crystal, space group, case, method, remark, result
hydroxylated (101) surface of α-cristobalite SiO2 with 4.9 single silanol groups nm⁻², -, "etch step (*NH)(*O)2SiF + HF(g) + NH3(g) → (*O)2SiF2···*NH2 + NH3(g) (HF adding across the Si-N back bond, with NH3 as the proton's relay; NH in place of one of the site's O neighbours), simulation cell with a 1.63 nm² cross-section parallel to the surface", HSE06-D3(BJ)//r2SCAN+rVV10, r2SCAN+rVV10 missed its lab check on barriers; a higher saddle may lie on the way; the saddle covers only a later part of the step, "E(TS) − E(adsorbed state) 0.63 eV; energy of the transition state relative to the isolated reactants -0.86 eV; overall activation energy with desorption included, taken as the largest climb from any state to a later one 1.04 eV"
"a-SiBCN (8 at.% H, Si28B24N54C8H10 supercell)", -, "reaction Si-C + CH3OH → Si-OCH3 + H-C of one molecule with one Si-C bond, one representative site, d(Si–C) = 1.9 Å, attacked Si bound to 3 N + 1 C, leaving C to 2 B + 2 Si, ∠Si–C–X = 99°, 107°, 119°", PBE0-D3(BJ) on r2SCAN+rVV10 geometries, the glass is a bond-switching model; this glass's gap and easiest reactions may be those of defects, theoretical Eg(Γ) before the molecule arrives 4.09 eV; theoretical Γ-point band gap of the supercell in the pre-reaction complex 4.04 eV; theoretical Γ-point band gap of the product supercell 4.01 eV
gas-phase redistribution reaction BH(CH3)2 + BH3 → 2 BH2CH3, -, -, ωB97X-D3(BJ), -, ΔS_rxn at 298 K and 1 bar 17.7 J/(mol K); zero-point energy difference (products minus reactants) 1.9 kJ mol⁻¹
hydroxylated bixbyite Y2O3(111) surface with a bridging OH density of 3.1 nm⁻², -, "reaction O-H* + ZnEt2 → O-ZnEt* + C2H6 (first ligand exchange), cell cross-section 1.94 nm² parallel to the surface", r2SCAN+rVV10, not checked against measurements, "E_ads of the unreacted molecule (negative = bound) -1.45 eV; reaction energy from separated reactants to separated products -1.28 eV; energy of reaction from isolated reactants to adsorbed products, before any product desorbs -1.51 eV; energy required to desorb the gaseous product 0.23 eV"
the reactant complex of the gas-phase protolysis GaF3 + CH3SH → Ga(CH3S)F2 + HF, -, singlet, ωB97X-D3(BJ), -, scissile Ga–F bond distance 1.77 angstrom; Mayer bond order of the Ga–F bond broken in the reaction 0.94; scissile H–S bond distance 1.34 angstrom; Mayer bond order of the H–S bond broken in the reaction 0.95; Ga–S distance (bond formed in the reaction) 2.41 angstrom; Mayer bond index of the Ga-S bond that the reaction creates 0.54
gaseous Re(N(CH3)2)Cl4, -, -, PBE0-D3(BJ)//ωB97X-D3(BJ), "the singlet is spin-contaminated, so the true gap may be twice this; strong spin-orbit coupling is left out", E(singlet) − E(triplet) 31.4 kJ mol⁻¹
Ru(0001) with 4.0 O per nm² on its terrace, -, "etch step *RuO3 + *O → RuO4(g) (the Ru is an adatom, and takes O from the terrace), 1.01 nm² cell", r2SCAN+rVV10, not checked against measurements, reaction energy with the product kept adsorbed in its lowest-energy geometry found 0.58 eV
ordered Hf0.5Zr0.5O2, No. 7, "lanthanum–tantalum complex (La_Zr–Ta_Hf), polar orthorhombic phase, Hf and Zr in alternate (001) planes, charge -1, spin 1/2, about C1 symmetry, nucleus: Ta with 7 O at 1.93 to 2.30 Å, part of the defect and with the most spin", DD-PBE0 on HSE06 geometries, "transition-metal guests' couplings missed their lab check; the orbital term is left out, and may be large; the isotropic part lacks core polarization", A_dip(¹⁸¹Ta) (A∥ = A_iso + 2A_dip) -73.1 MHz
"amorphous mixed oxide of indium, gallium and zinc in the atomic proportions 2:3:1", -, "Ga atom (neighbours O at 1.80, 1.81 and 1.93 Å; H at 1.65 Å; nearest metal Ga at 3.01 Å; 1.65 Å from the defect) at an O vacancy holding one H (charge +1; as H on metal; the missing O was bonded to 1 In, 2 Ga and 1 Zn; nearest metals Ga at 1.8 Å, Zn at 2.2 Å, In at 2.4 Å, Ga at 3.1 Å and Zn at 3.5 Å)", HSE06 on r2SCAN geometries, such values missed their lab check; a learned potential made the glass; includes a lasting rearrangement of the glass, ⁷¹Ga quadrupole coupling constant (C_Q) -31.2 MHz; ηQ 0.35
"Mg/Nb co-substituted ZrO2 (monoclinic, P21/c) with cation fractions of 6.25% and 12.5%, respectively", -, "σ = 0, single SQS configuration, Zr26Nb4Mg2O64", DFT (PBEsol), not checked against measurements, shortest pseudocubic lattice parameter 5.096 angstrom; intermediate pseudo-cubic cell parameter 5.184 angstrom; longest cell edge in the pseudocubic setting 5.270 angstrom
anatase cell of 16 TiO2 units with 1 Zn and 1 W occupying Ti positions, -, "zero-stress geometry, most favorable configuration found, SG Pmm2", HSE06 on r2SCAN+rVV10 geometries, not checked against measurements, theoretical energy band gap 3.56 eV
a-InZnO (In:Zn = 1:3), -, "Zn atom (bonded to 4 O at 1.90 to 2.03 Å) (the 4th highest in coupling of 4 such), defect-free, melt-quenched sample 5", r2SCAN meta-GGA, such values missed their lab check; a learned potential made the glass, QCC C_Q for Zn-67 -22.8 MHz; ηQ 0.55